Simulation summary

Al2SeS in Cm by DD-r2SCANH -> calculated smallest direct gap 3.659 eV
Hg2SiTe4 in #121 by r2SCAN+D4 -> volume 34.0 Å³/atom
Mg4CuSe5 in Immm by r2SCAN -> density of states within about 0.2 eV of the Fermi level 0.340 states/eV per atom
CN in #58, external pressure of 4 GPa by LDA -> hole mass (harmonic mean over directions) 0.671 m_e
1T-Sc2CCl2 by rVV10 -> density 3.139 g/cm³, mean distance to the nearest neighbour 2.449 Å, lattice constant a 3.452 Å, lattice constant c 8.858 Å, mean distance from the Sc site to its 6 nearest neighbours 2.475 Å [expt.: a = 3.4, c = 8.858 Å (Ta2S2C type, X-ray diffraction)]
Ag5Ti in #123 by PBEsol -> volume 16.6 Å³/atom
Ti6Ta in #139 by PET-MAD-S 1.6 (machine-learned potential) (remark: without LO-TO splitting) -> highest zone-center phonon 217 cm-1
Ti4SrBa5O14 in #38, external pressure of 4.5 GPa by PET-OMat-S (machine-learned potential) -> volume 14.0 Å³/atom
Ni2Sc in #227 by MACE-MPA-0 (machine-learned potential) -> shear modulus (Hill average) 63.68 GPa, Young's modulus (Hill average) 165.0 GPa, elastic constant C11 199.8 GPa, elastic constant C12 101.6 GPa, elastic constant C44 75.78 GPa, Poisson's ratio (Hill average) 0.295
Mo2NbTa3 in #139, (001) in-plane biaxial strain of +1% by r2SCAN -> lattice constant a 4.634 Å, lattice constant c 19.31 Å, density 13.26 g/cm³, mean distance to the nearest neighbour 2.810 Å, shortest distance from Nb to its first shell of neighbours 2.827 Å, longest distance from Nb to its first shell of neighbours 2.834 Å
C14H8Hg2I4S6 in #2, (001) in-plane biaxial strain of +1.5% by rVV10 (remark: doubtful) -> hole mass (harmonic mean over directions) 1.636 m_e
TeBr3 in #8 by GLLB-SC (remark: doubtful) -> electron effective mass 2.56 m_e
Co2P in #139 by HSE06 -> bulk modulus 258 GPa
GaHg2CuSe4 in #39 by PET-OMat-S (machine-learned potential) -> shear modulus (Hill average) 18.71 GPa, Young's modulus (Hill average) 49.80 GPa, highest zone-centre vibration of the computed cell 230.7 cm⁻¹, energy relative to the I-4 order 5.851 meV/atom, Poisson's ratio (Hill average) 0.331, longitudinal speed of sound in a polycrystal 3.324 km/s
CuV3N in #221 by PBEsol -> calculated band gap 0.00 eV
Pt6TaGe in #123 by r2SCAN -> density of states within about 0.2 eV of the Fermi level 0.559 states/eV per atom, shear modulus (Hill average) 66.10 GPa, Young's modulus (Hill average) 181.6 GPa, elastic constant C11 338.1 GPa, elastic constant C12 200.4 GPa, elastic constant C13 190.5 GPa
C12H12CrO6 in #146 by RS-DDH -> calculated smallest direct gap 5.881 eV
In5Zr4Zn in #123 by r2SCAN -> formation energy -0.30 eV/atom
Zn2TlNaP2 in #164 by HSE06 -> calculated smallest direct gap 1.975 eV
Ti3S in #182 by WC (remark: doubtful: the average over energy may be far from the value at the Fermi level itself, and can even change the other way) -> density of states within about 0.2 eV of the Fermi level 0.685 states/eV per atom
NiPtCo4Fe4 in #38, uniaxial strain ε = -3% along [001] by PBEsol -> volume 11.2 Å³/atom
GaCsTe2 in #40 by HSE06 -> lattice constant a 6.848 Å, lattice constant b 14.05 Å, lattice constant c 8.042 Å, density 3.929 g/cm³, mean distance to the nearest neighbour 2.947 Å
CBr4N2S3 in Pna21 by r2SCAN+D3(BJ) (remark: without LO-TO splitting) -> highest zone-center phonon 1341 cm-1
TiCdN2 in #122 by MACE-MPA-0 (machine-learned potential) -> lowest optical phonon at the zone centre (negative if imaginary) 94.71 cm⁻¹